DFT results

We ran harmonic transition-state theory on optB88-vdW//rev-vdW-DF2 on the step 1,3-cyclohexadiene* → cyclo[CH$_{2}$CHCHCHCHCH]* + H* on Ru(0001) bearing a precoverage of 11.8 F atoms per nm² (1.02 nm² cell, chd: 1,3-cyclohexadiene) (remark: the same calculation in rev-vdW-DF2 missed its lab check on clean surfaces' barriers; includes a transfer of charge that depends on the cell, and is probably overstated; the barrier may be too low, as DFT didn't follow the whole path; may be too fast, as any rise to the separated fragments isn't counted) and found that its log10(k$_{1}$/s⁻¹), forward step, T = 200 °C is 5.0, its log10(k$_{1}$/s⁻¹), forward step, T = 300 °C is 6.2 and its log10(k$_{1}$/s⁻¹), forward step, T = 400 °C is 7.0.

When the reaction SiCl2OC(CH3)(CHC(CH3)(O))* → acac* + SiCl2* on Sc/Si-terminated ScSi(010) (axes c < a < b) (acac: acetylacetonate) is calculated with harmonic transition-state theory on optB88-vdW//rev-vdW-DF2 (remark: the same calculation in rev-vdW-DF2 missed its lab check on barriers; the barrier may be too low, as DFT didn't follow the whole path), the log10(k$_{1}$/s⁻¹), forward step, T = 200 °C is 4.9, the log10(k$_{1}$/s⁻¹), forward step, T = 300 °C is 6.5, the log10(k$_{1}$/s⁻¹), forward step, T = 400 °C is 7.6 and the common logarithm of the rate constant of the back reaction in s⁻¹ per site, at 300 °C and unit coverages is 1.0.

We ran harmonic transition-state theory on optB88-vdW//rev-vdW-DF2 on the reaction SiHCl3* → SiCl3* + H* on Ni/Si-terminated NiSi(111) precovered with 1.9 acac per nm² (1.54 nm² cell, acac: acetylacetonate) (remark: the same calculation in rev-vdW-DF2 missed its lab check on clean surfaces' barriers; may be too fast, as any rise to the separated fragments isn't counted) and found that its log10(k$_{1}$/s⁻¹), forward step, T = 200 °C is 6.6, its log10(k$_{1}$/s⁻¹), forward step, T = 300 °C is 7.5, its log10(k$_{1}$/s⁻¹), forward step, T = 400 °C is 8.1 and its log10(s$_{r}$) at 300 °C, with s$_{r}$ the reactive sticking coefficient without blocking by the layer is -3.3.

When the reaction Hf(CH3)* → Hf* + CH3* on Hf/N-terminated HfN(100) is calculated with harmonic transition-state theory on rev-vdW-DF2 (remark: this method missed its lab check on barriers), the log10(k$_{1}$/s⁻¹), forward step, T = 200 °C is 1.0, the log10(k$_{1}$/s⁻¹), forward step, T = 300 °C is 3.1, the log10(k$_{1}$/s⁻¹), forward step, T = 400 °C is 4.5 and the common logarithm of the rate constant of the back reaction in s⁻¹ per site, at 300 °C and unit coverages is 8.2.

We ran harmonic transition-state theory on rev-vdW-DF2 on the reaction SiHCl3* → SiHCl2* + Cl* on Ni-terminated δ-Ni2Si(100) (axes b < a < c) precovered with 2.9 CH2CHCH2 per nm² (1.05 nm² cell) (remark: this method missed its lab check on clean surfaces' barriers; the layer rearranges into a higher form than its reference, and a lower one may exist; a pose with a barely broken bond is lower; an adsorbed state may be short-lived; the barrier may be too high, as the path starts above the reactants' lowest state) and found that its log10(k$_{1}$/s⁻¹), forward step, T = 200 °C is 8.2, its log10(k$_{1}$/s⁻¹), forward step, T = 300 °C is 9.0 and its log10(k$_{1}$/s⁻¹), forward step, T = 400 °C is 9.5.

We ran harmonic transition-state theory on RPBE//rev-vdW-DF2 on the reaction Mo((CH3)3CN)2(CH3NCH2)(N(CH3)2)* → Mo((CH3)3CN)2(N(CH3)2)* + CH3NCH2* on Si-terminated Mo5Si3(110) (remark: the barrier may be too low, as DFT didn't follow the whole path) and found that its log10(k$_{1}$/s⁻¹), forward step, T = 200 °C is 11.2, its log10(k$_{1}$/s⁻¹), forward step, T = 300 °C is 11.4, its log10(k$_{1}$/s⁻¹), forward step, T = 400 °C is 11.6 and its common logarithm of the rate constant of the back reaction in s⁻¹ per site, at 300 °C and unit coverages is -4.7.

We ran harmonic transition-state theory on rev-vdW-DF2 on CHCHCCCH* → C$_{2}$H$_{2}$* + CHCC* on Co/Si-terminated CoSi$_{2}$(110) (remark: this method missed its lab check on barriers; the surface itself rearranges) and found that its log10(k$_{1}$/s⁻¹), forward step, T = 200 °C is -2.1, its log10(k$_{1}$/s⁻¹), forward step, T = 300 °C is 0.7 and its log10(k$_{1}$/s⁻¹), forward step, T = 400 °C is 2.6.

We ran harmonic transition-state theory on optB88-vdW//rev-vdW-DF2 on Al(CH$_{3}$)$_{3}$(ads) → Al(CH$_{3}$)$_{2}$(ads) + CH$_{3}$(ads) on Al$_{3}$Ta(110) (Al termination, Br precoverage 7.2 nm⁻²) (slab cell with a surface area of 1.4 nm²) (remark: the same calculation in rev-vdW-DF2 missed its lab check on clean surfaces' barriers; the surface itself rearranges; the layer rearranges into a lower form than its reference; the layer has a lower arrangement that the search missed; counts from the reactant's rearranged layer; may include a further rebuilding of the surface) and found that its log10(k$_{1}$/s⁻¹), forward step, T = 200 °C is 6.1, its log10(k$_{1}$/s⁻¹), forward step, T = 300 °C is 7.0 and its log10(k$_{1}$/s⁻¹), forward step, T = 400 °C is 7.6.

When HCHO* → CH$_{2}$* + O* on Mo(110) already carrying 2.9 × 10¹⁴ (CH$_{3}$)$_{3}$CN/cm² (slab cell with a surface area of 1.75 nm²) is calculated with harmonic transition-state theory on RPBE//rev-vdW-DF2, the log10(k$_{1}$/s⁻¹), forward step, T = 200 °C is 8.4, the log10(k$_{1}$/s⁻¹), forward step, T = 300 °C is 9.3, the log10(k$_{1}$/s⁻¹), forward step, T = 400 °C is 9.9 and the common logarithm of the rate constant of the back reaction in s⁻¹ per site, at 300 °C and unit coverages is -6.1.

We ran harmonic transition-state theory on RPBE//rev-vdW-DF2 on the transfer of one hydrogen atom from H$_{2}$O$_{2}$* to the surface, leaving OOH*, on Ir(111) initially covered with 1.9 EtCp groups/nm² (slab cell with a surface area of 1.61 nm²) (remark: the reactant is unbound in this method, so this means little) and found that its log10(k$_{1}$/s⁻¹), forward step, T = 200 °C is 9.0, its log10(k$_{1}$/s⁻¹), forward step, T = 300 °C is 9.6 and its log10(k$_{1}$/s⁻¹), forward step, T = 400 °C is 10.1.

When scission of Ti(CH$_{3}$)Cl$_{3}$* into TiCl$_{3}$* and CH$_{3}$* on Si-terminated TiSi$_{2}$ (111) in the C54 structure, precovered with 17.6 H atoms per nm² (slab cell with a surface area of 1.36 nm²) is calculated with harmonic transition-state theory on optB88-vdW//rev-vdW-DF2 (remark: the same calculation in rev-vdW-DF2 missed its lab check on clean surfaces' barriers; the surface itself rearranges; the layer rearranges into a higher form than its reference, and a lower one may exist; it may split as it lands; the layer has a lower arrangement that the search missed; the barrier may be far too high, as the path may not begin at the reactant's lowest pose; the search may have missed a lower arrangement of the layer; may include a further rebuilding of the surface; only an estimate, as no saddle converged; may be too fast, as any rise to the separated fragments isn't counted), the log10(k$_{1}$/s⁻¹), forward step, T = 200 °C is 4.8, the log10(k$_{1}$/s⁻¹), forward step, T = 300 °C is 6.3 and the log10(k$_{1}$/s⁻¹), forward step, T = 400 °C is 7.3.

We ran harmonic transition-state theory on r²SCAN+rVV10//rev-vdW-DF2 on the reaction AlI3* → AlI2* + I* on Al/Rh-terminated RhAl(110) (remark: the same calculation in rev-vdW-DF2 missed its lab check on barriers; it probably has a faster way to split; no saddle, as the path falls straight to the products) and found that its log10(k$_{1}$/s⁻¹), forward step, T = 200 °C is 12.6, its log10(k$_{1}$/s⁻¹), forward step, T = 300 °C is 12.5 and its log10(k$_{1}$/s⁻¹), forward step, T = 400 °C is 12.4.

When the decomposition of WOCl$_{4}$* to WOCl$_{3}$* + Cl* over silicon-terminated tetragonal WSi$_{2}$(112) with preadsorbed hydrogen (7.2 atoms/nm²) (slab cell with a surface area of 1.24 nm²) is calculated with harmonic transition-state theory on rev-vdW-DF2 (remark: this method missed its lab check on clean surfaces' barriers; the layer rearranges into a higher form than its reference, and a lower one may exist; DFT didn't follow the whole path; may be too fast, as any rise to the separated fragments isn't counted), the log10(k$_{1}$/s⁻¹), forward step, T = 200 °C is 4.2, the log10(k$_{1}$/s⁻¹), forward step, T = 300 °C is 5.7 and the log10(k$_{1}$/s⁻¹), forward step, T = 400 °C is 6.8.

When the surface step Al(CH$_{3}$CH(CH$_{2}$)CH$_{3}$)* + H* → Al* + CH$_{3}$CH(CH$_{3}$)CH$_{3}$* on the Al-terminated NiAl(100) surface is calculated with harmonic transition-state theory on optB88-vdW//rev-vdW-DF2 (remark: the same calculation in rev-vdW-DF2 missed its lab check on barriers), the log10 k$_{fwd}$ (s⁻¹ per site, unit coverages) at 200 °C is -7.9, the log10 k$_{fwd}$ (s⁻¹ per site, unit coverages) at 300 °C is -4.3, the log10 k$_{fwd}$ (s⁻¹ per site, unit coverages) at 400 °C is -1.7 and the common logarithm of the rate constant of the back reaction in s⁻¹ per site, at 300 °C and unit coverages is -1.2.

When the reaction OH* → H* + O* on Si/Ti-terminated Ti5Si3(0001) is calculated with harmonic transition-state theory on optB88-vdW//rev-vdW-DF2 (remark: the same calculation in rev-vdW-DF2 missed its lab check on barriers; the program warned about an electronic state), the log10(k$_{1}$/s⁻¹), forward step, T = 200 °C is 8.6, the log10(k$_{1}$/s⁻¹), forward step, T = 300 °C is 9.4 and the log10(k$_{1}$/s⁻¹), forward step, T = 400 °C is 9.9.

We ran harmonic transition-state theory on r²SCAN+rVV10//rev-vdW-DF2 on H loss from adsorbed SiH$_{4}$ to give SiH$_{3}$* and H* on the Co/Si termination of CoSi(100) in the presence of preadsorbed Si (13.7 atoms nm⁻²) (slab cell with a surface area of 1.17 nm²) (remark: the same calculation in rev-vdW-DF2 missed its lab check on clean surfaces' barriers; the slab's lower magnetic state isn't used) and found that its log10(k$_{1}$/s⁻¹), forward step, T = 200 °C is 5.0, its log10(k$_{1}$/s⁻¹), forward step, T = 300 °C is 6.1, its log10(k$_{1}$/s⁻¹), forward step, T = 400 °C is 6.8, its common logarithm of the rate constant of the back reaction in s⁻¹ per site, at 300 °C and unit coverages is -2.2 and its log10 γ at 300 °C, γ = reaction probability per gas-surface collision is -5.7.

When the reaction Ir(acac)(CO)* → Ir(CO)* + acac* on Si-terminated IrSi(011) (axes b < a < c) (acac: acetylacetonate) is calculated with harmonic transition-state theory on RPBE//rev-vdW-DF2 (remark: DFT didn't follow the whole path), the log10(k$_{1}$/s⁻¹), forward step, T = 200 °C is 11.0, the log10(k$_{1}$/s⁻¹), forward step, T = 300 °C is 11.4, the log10(k$_{1}$/s⁻¹), forward step, T = 400 °C is 11.7 and the common logarithm of the rate constant of the back reaction in s⁻¹ per site, at 300 °C and unit coverages is 13.1.

When the reaction Rh(C2H4)2(acac)* + O* → Rh(C2H4)2* + CH3C(O)2CHC(CH3)O* on Rh(100) (acac: acetylacetonate) is calculated with harmonic transition-state theory on r²SCAN+rVV10//rev-vdW-DF2 (remark: the same calculation in rev-vdW-DF2 missed its lab check on barriers; only an estimate, as no saddle converged), the log10 k$_{fwd}$ (s⁻¹ per site, unit coverages) at 200 °C is -8.1, the log10 k$_{fwd}$ (s⁻¹ per site, unit coverages) at 300 °C is -4.4, the log10 k$_{fwd}$ (s⁻¹ per site, unit coverages) at 400 °C is -1.8 and the common logarithm of the rate constant of the back reaction in s⁻¹ per site, at 300 °C and unit coverages is -6.2.

When Zr(C$_{2}$H$_{5}$)Br$_{3}$(ads) → ZrBr$_{3}$(ads) + C$_{2}$H$_{5}$(ads) on Al-terminated ZrAl3-type ZrAl$_{3}$(110) is calculated with harmonic transition-state theory on optB88-vdW//rev-vdW-DF2 (remark: the same calculation in rev-vdW-DF2 missed its lab check on barriers), the log10(k$_{1}$/s⁻¹), forward step, T = 200 °C is 8.1, the log10(k$_{1}$/s⁻¹), forward step, T = 300 °C is 9.1, the log10(k$_{1}$/s⁻¹), forward step, T = 400 °C is 9.8 and the common logarithm of the rate constant of the back reaction in s⁻¹ per site, at 300 °C and unit coverages is 10.7.

When the reaction Al(CH3CH(CH2)CH3)3* → Al(CH3CH(CH2)CH3)2* + CH3CH(CH2)CH3* on Al/Cu-terminated η2-CuAl(001) (axes b < c < a) is calculated with harmonic transition-state theory on rev-vdW-DF2 (remark: this method missed its lab check on barriers; a pose with a barely broken bond is lower), the log10(k$_{1}$/s⁻¹), forward step, T = 200 °C is 10.5, the log10(k$_{1}$/s⁻¹), forward step, T = 300 °C is 10.8 and the log10(k$_{1}$/s⁻¹), forward step, T = 400 °C is 11.1.

We ran harmonic transition-state theory on r²SCAN+rVV10//rev-vdW-DF2 on the reaction SiCl2* → SiCl* + Cl* on Si-terminated Mo3Si(110) precovered with 11.8 O per nm² (1.35 nm² cell) (remark: the same calculation in rev-vdW-DF2 missed its lab check on clean surfaces' barriers; the surface itself rearranges; the layer rearranges into a higher form than its reference, and a lower one may exist; the layer has a lower arrangement that the search missed; the saddle has no imaginary mode on a rigid slab) and found that its log10(k$_{1}$/s⁻¹), forward step, T = 200 °C is 6.3, its log10(k$_{1}$/s⁻¹), forward step, T = 300 °C is 7.3 and its log10(k$_{1}$/s⁻¹), forward step, T = 400 °C is 8.1.

We ran harmonic transition-state theory on optB88-vdW//rev-vdW-DF2 on the splitting of Al(C$_{2}$H$_{5}$)Cl* into AlCl* and C$_{2}$H$_{5}$* on the Ni$_{2}$Al$_{3}$(10$\bar{1}$1) surface with aluminum as the outermost layer (remark: the same calculation in rev-vdW-DF2 missed its lab check on barriers; the barrier may be too low, as DFT didn't follow the whole path) and found that its log10(k$_{1}$/s⁻¹), forward step, T = 200 °C is 8.5, its log10(k$_{1}$/s⁻¹), forward step, T = 300 °C is 9.2, its log10(k$_{1}$/s⁻¹), forward step, T = 400 °C is 9.6 and its common logarithm of the rate constant of the back reaction in s⁻¹ per site, at 300 °C and unit coverages is 5.1.

When the reaction NiO(tmeda)* → Ni(tmeda)* + O* on Ni(111) (tmeda: tetramethylethylenediamine) is calculated with harmonic transition-state theory on rev-vdW-DF2 (remark: this method missed its lab check on barriers; the saddle has no imaginary mode on a rigid slab), the log10(k$_{1}$/s⁻¹), forward step, T = 200 °C is 12.2, the log10(k$_{1}$/s⁻¹), forward step, T = 300 °C is 12.3, the log10(k$_{1}$/s⁻¹), forward step, T = 400 °C is 12.4 and the common logarithm of the rate constant of the back reaction in s⁻¹ per site, at 300 °C and unit coverages is 12.0.

When the reaction CH$_{3}$CH$_{2}$CH$_{2}$CH$_{2}$* → CH$_{3}$CH$_{2}$CH$_{2}$CH* + H* on Si-terminated ZrSi$_{2}$(021) (axes c < a < b) is calculated with harmonic transition-state theory on r²SCAN+rVV10//rev-vdW-DF2 (remark: the same calculation in rev-vdW-DF2 missed its lab check on barriers), the log10(k$_{1}$/s⁻¹), forward step, T = 200 °C is 2.4, the log10(k$_{1}$/s⁻¹), forward step, T = 300 °C is 4.3, the log10(k$_{1}$/s⁻¹), forward step, T = 400 °C is 5.6 and the common logarithm of the rate constant of the back reaction in s⁻¹ per site, at 300 °C and unit coverages is 5.9.

When the reaction AlH3(N(CH3)3)* → AlH2(N(CH3)3)* + H* on Al-terminated RuAl(100) precovered with 2.5 (EtCp) per nm² (slab cell with a surface area of 1.61 nm²) is calculated with harmonic transition-state theory on r²SCAN+rVV10//rev-vdW-DF2 (remark: the same calculation in rev-vdW-DF2 missed its lab check on clean surfaces' barriers; the layer rearranges into a higher form than its reference, and a lower one may exist; the search may have missed a lower arrangement of the layer; may be too fast, as any rise to the separated fragments isn't counted), the log10(k$_{1}$/s⁻¹), forward step, T = 200 °C is -1.4, the log10(k$_{1}$/s⁻¹), forward step, T = 300 °C is 1.2 and the log10(k$_{1}$/s⁻¹), forward step, T = 400 °C is 3.1.

When the splitting of surface-bound CH$_{3}$Br into surface-bound CH$_{3}$ and one bromine adatom on the (001) face of beta-Mo$_{2}$N terminated by molybdenum and nitrogen is calculated with harmonic transition-state theory on RPBE//rev-vdW-DF2 (remark: a structure isn't fully relaxed), the log10(k$_{1}$/s⁻¹), forward step, T = 200 °C is 9.1, the log10(k$_{1}$/s⁻¹), forward step, T = 300 °C is 9.9, the log10(k$_{1}$/s⁻¹), forward step, T = 400 °C is 10.4, the common logarithm of the rate constant of the back reaction in s⁻¹ per site, at 300 °C and unit coverages is -4.0 and the log10 γ at 300 °C, γ = reaction probability per gas-surface collision is -3.6.

When the reaction Ti(CH3)Cl3* → Ti(CH2)Cl3* + H* on Al-terminated γ-TiAl(110) precovered with 6.6 C2H5 per nm² (slab cell with a surface area of 1.37 nm²) is calculated with harmonic transition-state theory on optB88-vdW//rev-vdW-DF2 (remark: the same calculation in rev-vdW-DF2 missed its lab check on clean surfaces' barriers; the surface itself rearranges; an adsorbed state may be short-lived; the layer rearranges into a higher form than its reference, and a lower one may exist; may include a further rebuilding of the surface; may be too fast, as any rise to the separated fragments isn't counted), the log10(k$_{1}$/s⁻¹), forward step, T = 200 °C is -17.2, the log10(k$_{1}$/s⁻¹), forward step, T = 300 °C is -12.2 and the log10(k$_{1}$/s⁻¹), forward step, T = 400 °C is -8.6.

When the reaction Cu(iPr-amd)* + H* → Cu* + HiPr-amd* on Al/Cu-terminated θ-CuAl2(101) (HiPr-amd: N,N'-diisopropylacetamidine, iPr-amd: N,N'-diisopropylacetamidinate) is calculated with harmonic transition-state theory on r²SCAN+rVV10//rev-vdW-DF2 (remark: the same calculation in rev-vdW-DF2 missed its lab check on barriers), the log10 k$_{fwd}$ (s⁻¹ per site, unit coverages) at 200 °C is -3.4, the log10 k$_{fwd}$ (s⁻¹ per site, unit coverages) at 300 °C is -0.4, the log10 k$_{fwd}$ (s⁻¹ per site, unit coverages) at 400 °C is 1.7 and the common logarithm of the rate constant of the back reaction in s⁻¹ per site, at 300 °C and unit coverages is 4.5.

When the decomposition of adsorbed MoCl$_{4}$ to adsorbed MoCl$_{3}$ and adsorbed Cl on silicon-terminated tetragonal MoSi$_{2}$(112) with 16.9 extra silicon atoms preadsorbed per square nanometer (slab cell with a surface area of 1.24 nm²) is calculated with harmonic transition-state theory on r²SCAN+rVV10//rev-vdW-DF2 (remark: the same calculation in rev-vdW-DF2 missed its lab check on clean surfaces' barriers; the surface itself rearranges; the layer rearranges into a lower form than its reference; the layer has a lower arrangement that the search missed; counts from the reactant's rearranged layer; the barrier may be too low, as DFT didn't follow the whole path; may be too fast, as any rise to the separated fragments isn't counted), the log10(k$_{1}$/s⁻¹), forward step, T = 200 °C is 12.6, the log10(k$_{1}$/s⁻¹), forward step, T = 300 °C is 12.7 and the log10(k$_{1}$/s⁻¹), forward step, T = 400 °C is 12.8.